Computed values

HSE06 hybrid DFT predicts that a Cu interstitial defect paired with Ge at the Si position in quartz (SiO2) in #154 (charge +2, spin 1/2, about C1 symmetry, nucleus: O with 1 Si at 1.68 Å, 1 Ge at 1.81 Å and 1 Cu at 1.88 Å, 1.88 Å from the atom with the most spin) has a ¹⁷O HFC principal value A_ii (lowest in magnitude) of -20.6 MHz, a ¹⁷O HFC principal value A_ii (second largest in magnitude) of -20.9 MHz, an oxygen-17 hyperfine interaction tensor eigenvalue farthest from zero of -54.5 MHz and a core correction A_1c to the ¹⁷O Fermi-contact hyperfine coupling of 8.04 MHz.
HSE06 hybrid DFT gives Y on Al's site next to Y on Al's site in α-Al2O3 in R-3c (charge +2, spin 1, about C1 symmetry, nucleus: O with 2 Al at 1.86 to 1.95 Å and 2 Y at 2.13 to 2.25 Å, 6.0 Å from the atom with the most spin) a ¹⁷O HFC principal value A_ii (lowest in magnitude) of -4.29 MHz, a ¹⁷O HFC principal value A_ii (second largest in magnitude) of -4.63 MHz, an oxygen-17 hyperfine interaction tensor eigenvalue farthest from zero of -75.9 MHz and a core correction A_1c to the ¹⁷O Fermi-contact hyperfine coupling of 19.9 MHz.
HSE06 hybrid DFT gives Sc at the Zr position in m-ZrO2 (charge 0, spin 1/2, about C1 symmetry, nucleus: O with 2 Zr at 2.02 to 2.13 Å and 1 Sc at 2.06 Å, 2.79 Å from the atom with the most spin) (remark: a lower, rearranged state exists) a ¹⁷O HFC principal value A_ii (lowest in magnitude) of -0.02 MHz, a ¹⁷O HFC principal value A_ii (second largest in magnitude) of -0.17 MHz, an oxygen-17 hyperfine interaction tensor eigenvalue farthest from zero of -14.2 MHz and a core correction A_1c to the ¹⁷O Fermi-contact hyperfine coupling of 3.81 MHz.
HSE06 hybrid DFT gives Zn at the Ga position paired with S at the O position in beta-Ga2O3 (charge 0, spin 1/2, on the Ga site with 4 O at a mean 1.84 Å and the O site with 3 Ga at a mean 1.91 Å, about Cs symmetry, nucleus: O with 3 Ga at 1.84 to 1.95 Å, 2.89 Å from the atom with the most spin, mean of 2 alike) (remark: this charge is never the stable one) a ¹⁷O HFC principal value A_ii (lowest in magnitude) of -6.31 MHz, a ¹⁷O HFC principal value A_ii (second largest in magnitude) of -6.73 MHz, an oxygen-17 hyperfine interaction tensor eigenvalue farthest from zero of -28.2 MHz and a core correction A_1c to the ¹⁷O Fermi-contact hyperfine coupling of 5.75 MHz.
HSE06 hybrid DFT predicts that W at the Hf position paired with Sr at the Hf position in m-HfO2 (charge -2, spin 1, about C1 symmetry, nucleus: O with 2 Hf at 2.04 to 2.09 Å and 1 W at 2.08 Å, 2.08 Å from the atom with the most spin) has a ¹⁷O HFC principal value A_ii (lowest in magnitude) of -2.27 MHz, a ¹⁷O HFC principal value A_ii (second largest in magnitude) of 2.84 MHz, an oxygen-17 hyperfine interaction tensor eigenvalue farthest from zero of 7.45 MHz and a core correction A_1c to the ¹⁷O Fermi-contact hyperfine coupling of 1.90 MHz.
HSE06 hybrid DFT predicts that Ti at the Hf position paired with Sc at the Hf position in ZrHfO4 in #7 (polar orthorhombic phase, Hf and Zr in alternate (001) planes, charge 0, spin 1/2, about C1 symmetry, nucleus: O with 1 Sc at 2.16 Å, 1 Ti at 2.16 Å, 1 Zr at 2.28 Å and 2 O at 2.40 to 2.48 Å, with the most spin) (remark: a lower, rearranged state exists) has a ¹⁷O HFC principal value A_ii (lowest in magnitude) of 67.5 MHz, a ¹⁷O HFC principal value A_ii (second largest in magnitude) of 70.0 MHz, an oxygen-17 hyperfine interaction tensor eigenvalue farthest from zero of -288 MHz and a core correction A_1c to the ¹⁷O Fermi-contact hyperfine coupling of 103 MHz.
HSE06 hybrid DFT predicts that Ga on Ge's site next to Ga on Ge's site in rutile GeO2 in P42/mnm (charge 0, spin 1, about Cs symmetry, nucleus: O with 2 Ge at 1.86 to 1.87 Å and 1 Ga at 1.94 Å, 2.71 Å from the atom with the most spin, mean of 2 alike) has a ¹⁷O HFC principal value A_ii (lowest in magnitude) of -0.54 MHz, a ¹⁷O HFC principal value A_ii (second largest in magnitude) of 1.43 MHz, an oxygen-17 hyperfine interaction tensor eigenvalue farthest from zero of -6.61 MHz and a core correction A_1c to the ¹⁷O Fermi-contact hyperfine coupling of 2.39 MHz.
HSE06 hybrid DFT predicts that Al on Ti's site next to N on O's site in anatase TiO2 in I41/amd (charge +1, spin 1/2, about Cs symmetry, nucleus: O with 1 N at 1.33 Å and 2 Ti at 2.02 to 2.16 Å, 1.33 Å from the atom with the most spin) has a ¹⁷O HFC principal value A_ii (lowest in magnitude) of 17.8 MHz, a ¹⁷O HFC principal value A_ii (second largest in magnitude) of 23.1 MHz, an oxygen-17 hyperfine interaction tensor eigenvalue farthest from zero of -138 MHz and a core correction A_1c to the ¹⁷O Fermi-contact hyperfine coupling of 44.3 MHz.